First-principles data

Q: What does r2SCAN+rVV10 give for C₁₃H₂₁NaO₄ (P1)?
A: The formation energy relative to the convex hull is 70 meV per atom, the cohesive energy of the solid is 4.56 eV atom⁻¹ and the D_calc is 1.29 g cm⁻³.

Q: What does r2SCAN+U+rVV10 give for C14H20MnN2O14 (P-1)?
A: The Mn quadrupolar coupling magnitude is 14.1 MHz and the position of the highest-frequency peak in the manganese NQR spectrum is 3.77 MHz.

Q: What does r2SCAN give for TiTaAlC (P3̄m1)?
A: The principal EFG component Vzz at the Ti site is 2.84 ×10²¹ V/m², the EFG asymmetry (Ti) is 0.00, the Ti quadrupolar coupling magnitude is 17.0 MHz, the position of the highest-frequency peak in the titanium NQR spectrum is 3.63 MHz, the principal EFG component Vzz at the Ta site is 9.05 ×10²¹ V/m² and the EFG asymmetry (Ta) is 0.00.

Task: estimate the r2SCAN result for Ti₂NbN (R3̄m).
Answer: nearest-neighbour Ti–N distance 2.08 angstrom and distance between nearest niobium atoms 2.96 angstrom

Task: estimate the r2SCAN result for Ca3PtSi3 (C2/m).
Answer: reflectivity at 450 nm 43 %, reflectivity at 550 nm 39 %, reflectivity at 633 nm 38 % and reflectivity at 650 nm 36 %

Q: What does r2SCAN give for La₄Cu₂N (C2/m)?
A: The calculated band gap Eg is 0.00 eV.

Q: What does r2SCAN+U give for Sr₄Nb₃MoO₁₂ (Im3̄m)?
A: The CIELAB lightness L* is 57, the CIELAB a* (+ red, − green) is -25, the b* coordinate in CIELAB colour space is -5 and the CIE 1976 a,b chroma is 25.

Q: What does r2SCAN give for ScPt₁₂Sn₃ (P4/mmm)?
A: The CIELAB lightness L* is 83, the CIELAB a* (+ red, − green) is -4, the b* coordinate in CIELAB colour space is 2 and the CIE 1976 a,b chroma is 4.

Task: estimate the r2SCAN result for LaPdAu (Cmcm).
Answer: absorptive part ε2 of the interband dielectric function averaged from 800 to 2500 nm 28

Q: What does r2SCAN+rVV10 give for antimony-121 Mössbauer spectra of Sb₃SeBr₇ (P3m1)?
A: The δIS (Sb, rel. to InSb) is -9.26 mm/s, the quadrupolar coupling constant at the Sb nucleus is 5.32 mm/s, the principal EFG component Vzz at the Sb site is -12.1 ×10²¹ V/m² and the EFG asymmetry (Sb) is 0.04.

Task: estimate the r2SCAN shifted to the HSE06 gap with spin–orbit coupling result for Bi₁₄PdBr₁₆ (P1̄).
Answer: 589 nm refractive index along an indicatrix axis inclined at 41° to a 3.23, n at 589 nm along the indicatrix axis 30° from the crystallographic c axis 3.59 and 589 nm refractive index along an indicatrix axis inclined at 49° to a 3.73

Task: estimate the r2SCAN+rVV10 result for K4P2S6 (P21/c).
Answer: V/N 26.9 A^3/atom

Task: estimate the r2SCAN result for Y₆RuAg₅ (Cmmm).
Answer: average atomic basin volume of yttrium from Bader analysis 16.7 Å3, average atomic basin volume of ruthenium from Bader analysis 31.3 Å3 and average atomic basin volume of silver from Bader analysis 29.1 Å3

Task: estimate the r2SCAN result for Ir₃ZnIn₂ (P4/mmm).
Answer: unscreened Drude plasma frequency ħω_p 5.16 eV, lowest of the three principal unscreened plasma energies 4.55 eV, position of the lowest plasmon resonance 18.42 eV, total solar absorptance of an opaque surface 44 %, daylight transmission at 10 nm thickness 27 % and width of the hyperbolic frequency range 0.00 eV

Task: estimate the r2SCAN+rVV10 result for CuHgSCl (Pbam).
Answer: hole effective mass along c 0.51 mₑ and hole effective mass along the a axis 9.6 mₑ

Q: What does r2SCAN give for LaCu₂Al₅ (Immm)?
A: The modulus of rigidity (G) is 66.9 GPa, the E is 163 GPa, the Poisson's ratio is 0.22, the D_calc is 4.75 g cm⁻³, the bulk modulus is 95.2 GPa and the universal anisotropy index (5G_V/GR + KV/KR − 6) is 0.07.